Simulation summary

With spin-polarised G₀W₀@HSE06, we obtain for pyrophanite (MnTiO₃) (start: HSE06) a separation between the conduction band edge and the lowest unoccupied d level in G₀W₀ starting from HSE06 of 0.00 eV.

With spin-polarised G₀W₀@HSE06, we obtain for monoclinic Cu₃MgFe₂O₈ (C2/m) (start: HSE06) a separation between the conduction band edge and the lowest unoccupied d level in G₀W₀ starting from HSE06 of 0.00 eV.

With spin-polarised G₀W₀@HSE06, we obtain for CaV3O5 (Cmcm) (start: HSE06) a separation between the conduction band edge and the lowest unoccupied d level in G₀W₀ starting from HSE06 of 0.00 eV.